DFT results

When a Rh atom occupying an In lattice site in InSiTe3 (P-31m) (1 in 6) is calculated with HSE06, the calculated width of the largest electronic gap close to E_F is 1.044 eV and the calculated electronic gap between occupied and empty levels is 1.044 eV. We ran optB88-vdW on Sn8As6SeS (Immm) (remark: doubtful: it includes the strain energy of another functional's geometry) and found that its energy relative to the composition-weighted average of Sn4As3S and Sn4As3Se in their Cmmm forms is 0.888 meV per atom. When V3GeO8 (Immm) is calculated with r2SCAN, the V–neighbour distance averaged over the 6 closest atoms is 1.929 Å. When a neutral P-on-Nb antisite (site 3 of 3) in Ta2Nb4As3P3 (C2) (36-atom cell, from the pure elements) is calculated with r2SCAN+rVV10 (remark: doubtful: it includes the strain energy of another functional's geometry), the formation energy is 4.14 eV. We ran r2SCAN+rVV10 on a neutral Se vacancy (site 5 of 5) in NbW3S3Se5 (Cm) (24-atom cell) and found that its density of states within about 0.4 eV of the Fermi energy is 0.173 states/eV per atom. When the (010) surface of Ca3YZr2N6 (C2/m) (5.0 Å film) is calculated with PET-MAD-S 1.6 (machine-learned potential), the surface energy is 2.52 J/m2. We ran BEEF-vdW on a neutral O interstitial in Sc4CoPd2Zn (R-3m) (32-atom cell) and found that its density of states within about 0.4 eV of the Fermi energy is 0.692 states/eV per atom. We ran MVS on the (110) surface of B2CS (I-42d) (8.8 Å film) and found that its EA is 4.08 eV. We ran HSE06 on the (10-10) surface plane of Cu3Sn2Bi (P63/mmc) (10.9 Å film) and found that its workfunction is 4.37 eV. When the (010) surface of Ga3BNAs3 (Cm) (3.7 Å film) is calculated with HSE06, the EA is 3.25 eV. When a neutral Ni vacancy (14-fold site) in YCo4Ni8 (C2/m) (26-atom cell) is calculated with r2SCAN, the average outward displacement of the defect's nearest neighbors is -0.010 Å and the maximum atomic displacement in the host lattice is 0.172 Å. When a Pb atom occupying a Ga lattice site in Ti3Ga2O (P4132) (1 in 8) is calculated with OFR2, the density of states within about 0.4 eV of the Fermi energy is 0.419 states/eV per atom.